Computed values

Formula  Space group  Case  Functional  Remark  Result
TiN  Fm-3m  Mn on Ti's site  DFT-r2SCAN  -  QTAIM atomic charge q(Mn) 1.34 e; Mn site moment, m(Mn) 3.87 μ_B; relaxation volume 1.1 Å3; d_min(Mn-N) 2.16 Å
gas-phase reaction WBr5 + SiH4 → WHBr4 + SiH3Br  -  -  transition-state theory on ωB97M(2)//PBE0-D3(BJ)  not checked against measurements; spin-orbit coupling is treated only roughly  log10 of the pseudo-first-order rate coefficient (s⁻¹) at 200 °C under 100 Pa of the co-reactant -3.9; log10 of the pseudo-first-order rate coefficient (s⁻¹) at 300 °C under 100 Pa of the co-reactant -2.8; log10 of the pseudo-first-order rate coefficient (s⁻¹) at 400 °C under 100 Pa of the co-reactant -1.9
aqueous conversion of [FeF2(H2O)4]⁺ (octahedral, sextet) to [FeF2(H2O)3]⁺ (trigonal bipyramidal, sextet)  -  H₂O(l) used to balance the equation  PBE0-D3(BJ)/SMD//B3LYP-D4 with no outer waters  not checked against measurements  standard free energy change ΔG° at 25 °C 23.0 kJ mol⁻¹
clean Cu2O(111) slab  -  reaction Cu* + WCl6(g) → [1 W in Cu's place, with 5 Cl adsorbed]* + CuCl(g) at a top Cu atom (originally bonded to 1 O), surface area of 1.24 nm² per cell  RPBE//r2SCAN+rVV10  not checked against measurements; a state may be metastable; its electronic state is in doubt; the new atom lies far from the old one's site  conversion energy ΔE_conv -3.90 eV
RhAl  Pm-3m  Ru on Al's site at the antiphase boundary on (110), with a shift of 1/2[1-11], after sliding sideways from the ideal structure  DFT-r2SCAN  -  magnetic moment of Ru at the site nearest the fault plane 1.50 μ_B; m_Ru away from the fault (bulk-like site) 1.96 μ_B
(101) surface of α-cristobalite SiO2 with a single-silanol density of 4.9 nm⁻²  -  N atom (in a molecule with no bond to the surface; bonded to 2 H and N; accepting an H bond from O; one of 2 alike) of intact adsorbed N2H4, θ = 0.61 nm⁻²  r2SCAN on r2SCAN+rVV10 geometries  -  Bader atomic charge q(N) in the electronic ground state -0.79 e; atoms-in-molecules (AIM) charge on N with the core vacancy present and its charge counted -0.91 e; gain in QTAIM electron population of the adsorbate due to the core hole (exaggerates the charge transfer) 0.13
clean Mo(110)  -  O atom (bonded to C, and to 3 Mo of the surface) of intact adsorbed EtCOOH, θ = 0.89 nm⁻²  r2SCAN on r2SCAN+rVV10 geometries  -  Bader atomic charge q(O) in the electronic ground state -1.17 e; atoms-in-molecules (AIM) charge on O with the core vacancy present and its charge counted -0.77 e; gain in QTAIM electron population of the adsorbate due to the core hole (exaggerates the charge transfer) 0.60
InGaZnO4 (amorphous)  -  O atom (neighbours Ga at 1.90 Å (which has 5 O), Zn at 2.03 Å (5 O), In at 2.08 Å (4 O); 2.6 Å from the defect) at an O vacancy holding one H (charge +1; as H on metal; the missing O was bonded to 2 In, 1 Ga and 1 Zn; nearest metals In at 2.0 Å, Zn at 2.1 Å, Ga at 2.2 Å, In at 2.8 Å and Zn at 3.2 Å)  r2SCAN ΔSCF  not checked against measurements; a learned potential made the glass; without the cell's charged background, about 0.2 eV higher per unit of positive charge  O 1s binding energy relative to the average for oxygen in the defect-free film -0.19 eV
gas-phase reaction PtI → Pt + I  -  -  CCSD(T)//PBE0-D3(BJ)  not checked against measurements; spin-orbit coupling is treated only roughly; a ground state's spin is unsure; the program warned about an electronic state  bond-breaking enthalpy at 298 K 220.5 kJ mol⁻¹
nickel monoaluminide  Pm-3m  Cr incorporated on the Al sublattice (Cr_Al)  DFT-r2SCAN  -  defect relaxation volume (216-site supercell) 1.6 Å3; minimum interatomic distance between the defect atom and Ni 2.52 Å; Bader charge on the Cr point-defect atom 0.69 e; m_loc(Cr defect), sign relative to the total moment of the cell 3.03 μ_B
bare TiSi2 (C54) (001)  -  HfI4 adsorbed, A = 1.57 nm² per cell  optB88-vdW//r2SCAN+rVV10  not checked against measurements; the slab has a lower form  E_ads of the molecule (negative = bound) -4.53 eV
Ga2O3 (amorphous)  -  O atom (bonded to 3 Ga; 2.46 Å from the defect) at an O vacancy holding two H (charge 0; as two H on metals; the missing O was bonded to 3 Ga; nearest metals Ga at 1.7 Å, Ga at 1.9 Å, Ga at 2.1 Å, Ga at 2.9 Å and Ga at 3.2 Å)  DFT-r2SCAN  such values missed their lab check; a learned potential made the glass  ¹⁷O NMR quadrupolar coupling parameter C_Q 3.45 MHz; EFG asymmetry parameter η 0.72
bond scission of adsorbed CH3OH that gives CH3* and OH* on Si-terminated WSi2(112) with the tetragonal crystal structure  -  -  r2SCAN+rVV10//rev-vdW-DF2  the same calculation in rev-vdW-DF2 missed its lab check; a structure isn't fully relaxed  activation barrier relative to the adsorbed reactant 0.80 eV; transition-state energy relative to the gas-phase reactant -0.07 eV
hexagonal gallium nitride  -  Ge incorporated on the N sublattice (Ge_N), charge +1, spin 1, about C3v symmetry, nucleus: Ga with 4 N at 1.96 Å, 3.31 Å from the atom with the most spin  DD-PBE0 on HSE06 geometries  the isotropic part lacks core polarization  Fermi contact term for ⁶⁹Ga -10.9 MHz; ⁶⁹Ga anisotropic hyperfine parameter b (A∥ = a + 2b) -0.21 MHz
a Si dangling bond (backed by two Si and one O) with P in place of the Si near the interface of HfO2 on Si(001)  -  0.6 Å into the Si from interface 2, the lower (001) face of Si against HfO2  TASK  one site in one model; one charge is only metastable; the same calculation in HSE06 missed its lab check  (+1/0) charge transition level above the Si VBM -0.70 eV
gaseous Mo(O)H2  -  name: dihydridooxomolybdenum  ωB97X-D3(BJ)  -  zero-point vibrational energy (ZPVE) 0.390 eV